DFT results

AgCoIrO6 in P-31c by r2SCAN+U -> per-atom electron population of the occupied Ag(4d) states 9.4, occupied Ag 4d band center relative to the Fermi level -3.15 eV, per-atom electron population of the occupied Co(3d) states 7.1, occupied Co 3d band center relative to the Fermi level -2.76 eV, per-atom electron population of the occupied Ir(5d) states 6.0, occupied Ir 5d band center relative to the Fermi level -5.40 eV
MgCN₂ (magnesium cyanamide) in #62 by r²SCAN -> formation enthalpy -0.7 eV atom⁻¹; vs measured: MgCN2 (R-3m): formation enthalpy -60.3 kcal/mol (298 K)
K2VO2(PO4) in P21/c by r²SCAN -> per-atom electron population of the occupied O(2p) states 4.9, oxygen 2p band centre (filled states only, valence band top at zero) -2.00 eV
MnNiS₄V in #74 by r²SCAN -> elastic stiffness C44 51.6 GPa, elastic stiffness C55 46.3 GPa, elastic stiffness C66 33.4 GPa
Ba4LaNb3O12 in Fmm2 by r²SCAN -> density 6.33 g/cm3
V3Rh3Ir2 in Immm by r²SCAN -> average V Bader charge 1.20 e, average Rh Bader charge -0.76 e, average Ir Bader charge -0.65 e
Ni₄TiZn in #216 by r²SCAN -> average Ti Bader charge 1.50 e, average Ni Bader charge -0.42 e, average Zn Bader charge 0.20 e
Cu₄Y₂Zn₅ in #71 by r²SCAN -> unscreened plasma frequency 4.09 eV, r.m.s. Fermi speed 4.98 ×10⁵ m/s, ρ0 × λ 15.6 ×10⁻¹⁶ Ω m², lowest plasma frequency ωp 3.56 eV, largest principal plasma frequency 4.55 eV, ρ × λ (best axis) 13.3 ×10⁻¹⁶ Ω m²